rev-vdW-DF2 predicts that 1H-NbS2 monolayer, free-standing, with one top-side S point vacancy and one Co atom (at the transition state for passing through) has a height above the sheet's mid-plane of -0.18 Å, a Bader charge of Co of 0.16 e, a Hirshfeld moment of Co of 0.28 μB, a net spin moment of 0.44 μB, a shortest Co-S distance of 2.22 Å and a shortest Co-Nb distance of 2.33 Å.

optB88-vdW//rev-vdW-DF2 predicts that the reaction Ru(Me-amd)(CO)2* → Ru(CO)2* + Me-amd* on Al-terminated RuAl(100) (Me-amd: N,N'-dimethylacetamidinate) (remark: this method puts whole depositions too far uphill) has a reaction energy (each species adsorbed separately) of -0.80 eV.

GGA-PBEsol gives cubic Laves phase YIr2 (r2SCAN structure) a mean Fermi velocity of 3.15 ×10⁵ m/s.

r2SCAN with a full core hole predicts that an O atom (of a hydroxyl; neighbours In at 2.12 Å (which has 6 O), In at 2.12 Å (5 O), In at 2.38 Å (6 O); H at 0.978 Å; 0.98 Å from the defect) at interstitial H (charge +1; as a hydroxyl; nearest metals In at 2.3 Å, In at 2.6 Å, Zn at 2.6 Å, In at 2.6 Å and In at 2.8 Å) in amorphous oxide with a metal composition of In:Ga:Zn = 4:1:1 (1 eV broadening, energy scale calibrated to ZnO's measured peak) (remark: not checked against measurements; a learned potential made the glass) has a peak cross-section of the O K-edge absorption (1st of 2 peaks) of 1.19 Mb and a peak cross-section of the O K-edge absorption (2nd of 2 peaks) of 1.11 Mb.

r2SCAN+rVV10 predicts that Sb_2 on single-layer MoS2 (lowest heaped or upright form) has a shortest Sb-Sb distance within the cluster of 2.48 Å, a shortest distance to a surface S atom of 3.48 Å, a net Bader charge on the cluster of 0.06 e, a net Hirshfeld spin moment on the cluster of 0.0 μB and an adhesion energy against the free cluster frozen in this shape (positive if bound) of 0.29 eV.

DD-r2SCAN predicts that a vacancy of Ga in wurtzite GaN (P63mc) (net spin 0 μB at charge +1 and 1 μB at charge 0, in a metastable form at charge 0) (remark: the spin is unsure; may be a broken-symmetry spin state; such barriers missed their lab check, and real ones can be far lower) has a Marcus capture barrier (hole capture at charge 0) of 0.09 eV.

LAK predicts that Chevrel phase LuMo6S8 (r2SCAN structure) has a product ρλ of resistivity and mean free path (constant mean free path, along a) of 109 ×10⁻¹⁶ Ω m², a product ρλ of resistivity and mean free path (constant mean free path, along c) of 22.5 ×10⁻¹⁶ Ω m² and a product ρλ of resistivity and mean free path (constant mean free path, from the conductivity's mean over directions) of 47.7 ×10⁻¹⁶ Ω m².

B2GP-PLYP-D3(BJ)//ωB97X-D3(BJ) gives gaseous ZnCp2 (name: bis(cyclopentadienyl)zinc) (remark: not checked against measurements) a vertical ionization energy of 7.74 eV, an adiabatic ionization energy of 7.49 eV, an adiabatic electron affinity (the anion is rearranged) of 0.52 eV and an anion vertical detachment energy (the anion is rearranged) of 1.78 eV.

LAK on r2SCAN geometries gives an O atom (bonded to 3 In; 2.31 Å from the defect) at interstitial H (charge -1; as H on metal; nearest metals In at 1.8 Å, In at 1.9 Å, In at 2.8 Å, In at 2.9 Å and In at 3.5 Å) in In2O3 (amorphous) (remark: such values missed their lab check; a learned potential made the glass; usually not the lowest form at this charge) a quadrupole coupling C_Q of ¹⁷O of 4.22 MHz.

rev-vdW-DF2 gives SiF adsorbed on Co/Si-terminated CoSi2(110) (remark: this method missed its lab check) a formation energy (against HF(g), SiH4(g) and H2(g)) of -1.99 eV.

r2SCAN+rVV10 predicts that the reaction MoCl4* + H2 → MoHCl3* + HCl on surface product of MoCl5 + N-H* → N-MoCl4* + HCl on a-Si3N4 with 4.3 NH2 and 4.3 NH sites per square nanometer (1.16 nm² cell) (remark: not checked against measurements; its edge-sharing tetrahedra may be unusually reactive; one patch of a glass that a learned potential made; the adsorbed by-product has given its proton to another atom; the precursor's own reaction is doubtful; the slab has a lower form) has a reaction energy (from the separated reactants to the adsorbed products) of 0.50 eV and a desorption energy of the gaseous product of 0.44 eV.

r2SCAN+rVV10//rev-vdW-DF2 gives the SiHOC(CH3)(CHC(CH3)(O)) surface species on Ru(10-11) (remark: the same calculation in rev-vdW-DF2 missed its lab check; some starts fell apart, so it may be short-lived) a formation energy (against CH4(g), H2O(g), SiH4(g) and H2(g)) of 1.79 eV.

LC-ωPBE-D3(BJ)/SMD//B3LYP-D4 with no outer waters gives the aqueous equilibrium [NbO(OH)4(H2O)]⁻ + C4H6O6 ⇌ [NbO(C4H4O6)(OH)2]⁻ + 3 H2O (ligand, in any protonation state: L-tartrate) (remark: not checked against measurements, and ωB97M-V/SMD's mean absolute error on binding constants is 8.1 log units) a log10 of the equilibrium constant at 25 °C of 15.0.

binary-encounter-Bethe (BEB) theory on Hartree-Fock orbitals with an ωB97M-V threshold gives gaseous SiCl2(NiPr2) (name: dichloro(diisopropylamido)silicon) (remark: not checked against measurements) an electron-impact ionization rate coefficient (Maxwellian electrons, kT = 2 eV) of 6.2e-16 m³/s, an electron-impact ionization rate coefficient (Maxwellian electrons, kT = 3 eV) of 4.6e-15 m³/s, an electron-impact ionization rate coefficient (Maxwellian electrons, kT = 5 eV) of 3.1e-14 m³/s and an electron-impact ionization rate coefficient (Maxwellian electrons, kT = 10 eV) of 1.7e-13 m³/s.

GGA-PBEsol gives Li/Ta co-substituted wurtzite AlN with cation-site fractions of 16.7% Li and 16.7% Ta (stress-free, one quasi-random Al32Li8Ta8N48 cell, single domain) (remark: the same calculation in r2SCAN+rVV10 missed its lab check; uncertain, as one strain is very soft) a piezoelectric constant d31 of -29.4 pm/V and a piezoelectric constant d15 of -1.3 pm/V.

GGA-PBEsol gives a 2-atom Pt cluster on hydroxylated α-Al2O3(0001), with 15.3 bridging OH per nm² (lowest form found, unreacted with the surface) (remark: the same calculation in r2SCAN+rVV10 missed its lab check) a binding energy per atom against isolated adatoms (positive if bound) of 0.85 eV, an energy to detach one atom as an isolated adatom of 1.70 eV and an energy per atom relative to the bulk metal of 3.36 eV.

HSE gives a stack of amorphous HfO2 and amorphous SiO2 between TiN(001) electrodes with 1.7 more O per nm² (interface 2 (with the amorphous SiO2)) (remark: one small model of the interface; this method failed its lab check) an electron barrier from the Fermi level to the oxide's CBM of 3.00 eV.

r²SCAN predicts that the (42-63) twin boundary in WC-type TaN (remark: not checked against measurements) has a work of cleaving the perfect crystal on the boundary's planes of 6.90 J/m².

r2SCAN-D4//ωB97X-D3(BJ) predicts that the gas-phase dissociative ionization e⁻ + GeMe2Br2 → GeMe2Br⁺ + Br + 2 e⁻ (remark: not checked against measurements) has a thermochemical threshold energy at 0 K of 10.54 eV.

r2SCAN with semicore states predicts that an O atom (bonded to 3 In and 1 Zn at 2.07 to 2.45 Å) in amorphous InGaZnO4 of low density (4.75 g/cm³) (defect-free, quenched sample 8) (remark: such values missed their lab check; a learned potential made the glass) has a quadrupole coupling C_Q of ¹⁷O of 2.62 MHz.

HISS gives V_O near an interface of HfO2/SiO2/Si(110) (1.6 Å into the amorphous SiO2 from interface 2, the first interface of SiO2 with HfO2, at a site bonded to 2 Si) (remark: one site in one model; shallow levels aren't counted) a stable charge across the gap of Si of 0.00 e.

r2SCAN+rVV10 with PBEsol's Born charges and ε∞ gives SrTiO3 with the perovskite structure ((111) film at -3% biaxial strain, space group C2/m, pseudocubic axes a ≤ b ≤ c, single domain at 0 K and fixed strain) (remark: this method missed its lab check; functionals disagree over twofold along one direction; omits the quantum motion that keeps real SrTiO3 non-polar) a mean static permittivity of 194, a static permittivity normal to the film of 307, a static permittivity along a of 191, a static permittivity along b of 196 and a static permittivity along c of 196.

B3LYP-D4/C-PCM with no outer waters gives aqueous [Sn(OH)2(H2O)4]²⁺ (octahedral, singlet) a bond length from Sn to hydroxide of 1.969 Å, a shortest bond length from Sn to water of 2.165 Å and a longest bond length from Sn to water of 2.193 Å.

GGA-PBEsol predicts that wurtzite ZnO with Li on 16.7% of the cation sites and B on 16.7% of the cation sites (stress-free, one quasi-random Zn32Li8B8O48 cell) (remark: not checked against measurements) has an electromechanical coupling kt² of 9.4 %.